Computed values

r2SCAN+rVV10 gives CuFeBr2I2 (C2) a largest atomic spin magnetic moment of 3.736 μ_B. GGA-PBEsol gives TiNb5NiPt (Pmm2) (+1.5% biaxial strain in the (100) plane) a mean atomic volume of 16.5 Å3/atom.